Task: estimate the PBE+D3(BJ) result for the V_Al× defect in AlN (N-rich environment, 36 atoms per supercell) (remark: doubtful: it includes the strain energy of another functional's geometry).
Answer: formation energy 6.7 eV

Task: estimate the DFT (LDA) result for the V_In× defect (site 2 of 2) in gamma-InSe [R3m] (In-rich environment, 28 atoms per supercell) (remark: doubtful: it includes the strain energy of another functional's geometry).
Answer: formation energy 2.4 eV

Q: What does BLYP give for the Li_i× defect in ordered Na0.5Li0.5NbO3 [R3] (40-atom simulation cell, with respect to the elemental phases) (remark: doubtful: it includes the strain energy of another functional's geometry)?
A: The formation energy is -0.7 eV.

Q: What does DFT-PBEsol give for the In_Y× defect (site 1 of 2) in ordered YSc1.5In0.5N3 [Cm] (24-atom simulation cell, with respect to the elemental phases)?
A: The formation energy is 4.1 eV.